{"compound": "Cd2 Se3 Te2 Zn3", "space_group": "R3m, No. 160", "system": "at 0.5 gigapascals", "method": "Stillinger-Weber (force field)", "volume per atom [Å^3/atom]": 26.6}
{"compound": "Ag2 Cu1 Ni1 Sn2", "space_group": "Immm, No. 71", "method": "GGA-PBEsol", "volume per atom [Å^3/atom]": 17.4}
{"compound": "Al2 Cu2 Ir1 Pt1 Ti2", "space_group": "P-4m2, No. 115", "method": "SG4", "volume per atom [Å^3/atom]": 13.9}
{"compound": "Hg2 S1 Sn1 Te2", "space_group": "P3m1, No. 156", "method": "SG4", "volume per atom [Å^3/atom]": 31.3}
{"compound": "calcium nitride", "space_group": "P6_3/mmc, No. 194", "method": "PET-OMAD-S (machine-learned potential)", "volume per atom [Å^3/atom]": 18.6}
{"compound": "Cl4 Cs1 H2 K1", "space_group": "I422, No. 97", "method": "PET-MAD-S 1.6 (machine-learned potential)", "volume per atom [Å^3/atom]": 27.3}
{"compound": "Bi2 Ca1 S4", "space_group": "R-3m, No. 166", "method": "rev-vdW-DF2", "volume per atom [Å^3/atom]": 25.3}
{"compound": "Au1 Cu4 In1", "space_group": "Cmmm, No. 65", "method": "GGA-PBEsol", "volume per atom [Å^3/atom]": 13.8}
{"compound": "Mn4 Pt3", "space_group": "R3, No. 146", "system": "at 10 gigapascals", "method": "HSE", "remark": "not the ground state; doubtful", "volume per atom [Å^3/atom]": 14.8}
{"compound": "In2B4AsPSb4", "space_group": "Cm", "method": "GGA-PBEsol", "volume per atom [Å^3/atom]": 20.3}
{"compound": "O3 Sc4", "space_group": "I4/mmm, No. 139", "method": "WC", "volume per atom [Å^3/atom]": 12.6}
{"compound": "Ag7 Cu2", "space_group": "P-31m, No. 162", "method": "HSE", "volume per atom [Å^3/atom]": 16.6}